Calculated properties

| Crystal | Space group | Case | Functional | Result |
|---|---|---|---|---|
| Cu (copper) | Fm-3m | solute Sn on the (111) surface, Sn_ad bound to the close-packed B-step with a triangular microfacet, one adatom per 7.6 Å step length, non-reconstructed (332) vicinal slab, 11.7 Å terraces | PBEsol | height above the unrelaxed step edge 0.11 Å; offset from the unrelaxed step edge towards the lower terrace 2.24 Å; shortest Sn-Cu distance 2.63 Å |
| Ru (ruthenium) | P63/mmc | solute Al on the (0001) surface, one Al adatom attached every 8.1 Å along the close-packed, square-faceted A step, on unreconstructed vicinal (01-19) with alternating A and B steps an average of 10.5 Å apart | PBEsol | height above the unrelaxed step edge -0.15 Å; offset from the unrelaxed step edge towards the lower terrace 2.17 Å; shortest Al-Ru distance 2.52 Å |